First-principles data

| formula | space group | system | theory | directionally averaged κL at room temperature from the r2SCAN phonon BTE with one element's mass altered [W/(m·K)] | r2SCAN Boltzmann-transport lattice thermal conductivity κl along the best-conducting direction at room temperature after mass substitution on one element [W/(m·K)] | κ_lat along the lowest-conductivity axis (T = 300 K, BTE, r²SCAN, mass of one atomic species changed) [W/(m·K)] | lattice thermal conductivity anisotropy κ_max/κ_min at room temperature with one element's mass changed (BTE, r2SCAN) | isotopically pure average lattice thermal conductivity at room temperature (r2SCAN, BTE, one element's mass changed) [W/(m·K)] | r²SCAN BTE mode-averaged phonon linewidth normalized by frequency at room temperature with mass substitution on one element [%] |
|---|---|---|---|---|---|---|---|---|---|
| MgSn2O3 | Pnma, #62 | temperature: 300, mass of: O, mass: 64.0 | Boltzmann equation in r2SCAN, with O's mass set to 64 | 2.84 | 4.20 | 2.06 | 2.04 | 2.86 | 3.02 |
| wurtzite-stannite copper zinc silicon selenide | - | temperature: 300, mass of: Si, mass: 72.6 | Boltzmann equation in r2SCAN, with Si's mass set to 72.6 | 5.46 | 6.04 | 4.76 | 1.27 | 5.50 | 2.20 |
| Sr3Al3N5 | P-1, #2 | temperature: 300, mass of: Sr, mass: 40.1 | Boltzmann equation in r2SCAN, with Sr's mass set to 40.1 | 7.32 | 8.81 | 6.47 | 1.36 | 7.33 | 1.20 |
| Al2GeTe | I-42d, #122 | temperature: 300, mass of: Al, mass: 69.7 | Boltzmann equation in r2SCAN+rVV10, with Al's mass set to 69.7 | 13.83 | 14.04 | 13.43 | 1.05 | 14.20 | 0.79 |
| BeZnSi2As4 | I-4, #82 | temperature: 300, mass of: Zn, mass: 112.4 | Boltzmann equation in r2SCAN, with Zn's mass set to 112.4 | 26.16 | 27.67 | 23.16 | 1.19 | 27.92 | 0.43 |
| MgSiAsP | I212121 | temperature: 300, mass of: Si, mass: 116.2 | Boltzmann equation in r2SCAN, with Si's mass set to 116.2 | 16.08 | 16.50 | 15.62 | 1.06 | 16.33 | 0.74 |
| hexalithium uranate (Li6UO6) | R-3m, #166 | temperature: 300, mass of: U, mass: 48.0 | Boltzmann equation in r2SCAN, with U's mass set to 48 | 12.99 | 13.31 | 12.83 | 1.04 | 13.10 | 2.25 |
| HgCd2O3 | C2/m, #12 | temperature: 300, mass of: Hg, mass: 30.0 | Boltzmann equation in r2SCAN, with Hg's mass set to 30 | 6.32 | 8.25 | 4.85 | 1.70 | 6.37 | 3.98 |